Computed values

At the r2SCAN level, Ta2Si [I4/mcm] (+2.4% uniaxial strain along [100]) shows a lowest zone-center optical phonon frequency (negative if imaginary) of 114.0 cm⁻¹.
At the PET-OMAD-S (machine-learned potential) level, Zr<sub>2</sub>As [I4/mmm, No. 139] (uniaxially strained by -2% along [001]) shows a lowest zone-center optical phonon frequency (negative if imaginary) of 94.95 cm⁻¹.